Computed values

## (001) tetragonal Fe-Al compound FeAl₃ surface [P4₂/mnm], film 9.4 angstroms in thickness
WC results
remark: doubtful: it includes the strain energy of another functional's geometry
E_surf: 2.31 J m-2

## (100) tetragonal ordered In₀.₂Al₀.₈P₀.₂Sb₀.₈ surface [I4̄], film 14.4 angstroms in thickness
MACE-MPA-0+D3(BJ) (machine-learned potential) results
E_surf: 0.94 J m-2

## (101̄0) hexagonal Hf₆Si₂P surface [P6̄2m], film 6.2 angstroms in thickness
PET-OMat-S (machine-learned potential) results
E_surf: 2.01 J m-2

## (001) cubic V-Al compound V₂Al₃ surface [P4₁32], film 6.6 angstroms in thickness
LDA results
remark: doubtful: it includes the strain energy of another functional's geometry
E_surf: 1.99 J m-2

## KSnF3 [R-3], (10-11) surface, 10.7 Å film
GGA-PBEsol results
E_surf: 0.26 J m-2

## (101) monoclinic Ba-Mg-In compound Ba₅Mg₄In₄ surface [C2/m], film 14.1 angstroms in thickness
r²SCAN results
E_surf: 0.57 J m-2

## TiAu2Al [P4/mmm], (110) surface, 4.3 Å film
r²SCAN results
E_surf: 1.16 J m-2

## (010) orthorhombic magnesium vanadium oxide MgVO₃ surface [Cmcm], film 5.1 angstroms in thickness
r²SCAN results
E_surf: 0.88 J m-2

## (100) tetragonal In₄SbTe₃ surface [I4/mmm], film 12.3 angstroms in thickness
SOGGA results
remark: doubtful: it includes the strain energy of another functional's geometry
E_surf: 0.35 J m-2

## Mg2La3Au3Sn [Amm2], (010) surface, 13.1 Å film
BEEF-vdW results
remark: doubtful: it includes the strain energy of another functional's geometry
E_surf: 1.06 J m-2

## (112̄0) hexagonal Sr-Au-Ga compound SrAu₂Ga surface [P6₃/mmc], film 11.3 angstroms in thickness
PET-OMAD-S (machine-learned potential) results
E_surf: 0.75 J m-2

## (100) tetragonal Ir-Co compound Ir₄Co₅ surface [I4/mmm], film 7.7 angstroms in thickness
HSE results
remark: doubtful: it includes the strain energy of another functional's geometry
E_surf: 2.40 J m-2

## AuGeP2 [I-42d], (110) surface, 5.9 Å film
PET-OMat-S (machine-learned potential) results
E_surf: 0.61 J m-2

## (101) tetragonal Ti-Ir-Rh compound Ti₄IrRh surface [P4/mmm], film 11.6 angstroms in thickness
LDA results
remark: doubtful: it includes the strain energy of another functional's geometry
E_surf: 2.71 J m-2

## (110) tetragonal Sr-Ag-Ga compound Sr₂AgGa surface [P4/mmm], film 13.5 angstroms in thickness
HSE results
remark: doubtful: it includes the strain energy of another functional's geometry
E_surf: 0.49 J m-2

## (101̄1) rhombohedral Fe-Ga compound Fe₃Ga₂ surface [R3̄m], film 13.5 angstroms in thickness
HSE12 results
remark: doubtful: it includes the strain energy of another functional's geometry
E_surf: 1.24 J m-2

## (112̄0) rhombohedral potassium scandium selenide KScSe₂ surface [R3̄m], film 3.9 angstroms in thickness
HISS results
remark: doubtful: it includes the strain energy of another functional's geometry
E_surf: 0.36 J m-2

## Y3PtPd2In3 [P-62m], (10-10) surface, 6.6 Å film
HSE results
remark: doubtful: it includes the strain energy of another functional's geometry
E_surf: 1.33 J m-2

## (112̄0) trigonal zinc bismuth oxide ZnBi₂O₆ surface [P3̄1m], film 10.9 angstroms in thickness
HSE results
E_surf: 0.82 J m-2

## (010) orthorhombic indium tin molybdenum oxide In₂SnMoO₈ surface [Cmmm], film 10.4 angstroms in thickness
r²SCAN results
E_surf: 0.42 J m-2

## Ni2MoGe3 [Pmc21], (110) surface, 9.8 Å film
HSE results
remark: doubtful: it includes the strain energy of another functional's geometry
E_surf: 1.97 J m-2

## Ag2V3S6Te [P-62m], (10-10) surface, 9.4 Å film
HSE results
remark: doubtful: it includes the strain energy of another functional's geometry
E_surf: 0.94 J m-2

## (010) monoclinic Ca₆O₅F surface [C2/m], film 5.1 angstroms in thickness
SevenNet-0 (machine-learned potential) results
E_surf: 1.24 J m-2

## (112̄0) rhombohedral Y-Sc-Pd-Zn compound YSc₂Pd₄Zn surface [R3̄m], film 11.4 angstroms in thickness
r2SCAN+SOC results
remark: doubtful: it includes the strain energy of another functional's geometry
E_surf: 1.25 J m-2

## Ta5W2 [R-3m], (0001) surface, 13.0 Å film
HSE results
remark: doubtful: it includes the strain energy of another functional's geometry
E_surf: 3.56 J m-2

## Sc2Se [Pnma], (100) surface, 3.6 Å film
GGA-PBEsol results
E_surf: 1.11 J m-2

## Be4B [P4/nmm], (100) surface, 5.0 Å film
HISS results
remark: doubtful: it includes the strain energy of another functional's geometry
E_surf: 2.30 J m-2

## La2SbSe [R-3m], (11-20) surface, 4.4 Å film
TM results
remark: doubtful: it includes the strain energy of another functional's geometry
E_surf: 0.97 J m-2

## (101̄0) hexagonal calcium nickel aluminum silicide Ca₃NiAl₃Si₂ surface [P6̄2m], film 17.7 angstroms in thickness
SCAN+rVV10 results
remark: doubtful: it includes the strain energy of another functional's geometry
E_surf: 1.25 J m-2

## GaMoO4F [P4/nmm], (001) surface, 8.0 Å film
HSE results
E_surf: 0.22 J m-2

## (100) tetragonal Ta-Co-Ni compound TaCoNi₂ surface [I4̄m2], film 9.1 angstroms in thickness
HSE results
remark: doubtful: it includes the strain energy of another functional's geometry
E_surf: 3.02 J m-2

## (001) monoclinic strontium osmium oxide SrOsO₃ surface [C2/m], film 8.2 angstroms in thickness
LDA results
remark: doubtful: it includes the strain energy of another functional's geometry
E_surf: 1.24 J m-2